DFT results

[PBEsol] orthorhombic CsTlTaSI5 (Imm2) (remark: doubtful: the cell and its end members may not have kept one structure): alloy formation enthalpy from the I4mm parent compounds Cs2TaSI5 and Tl2TaSI5 = 2.306 meV per atom